Task: estimate the r2SCAN result for BaAg6Se4 (P-6m2, hexagonal).
Answer: volume 22.3 Å³ per atom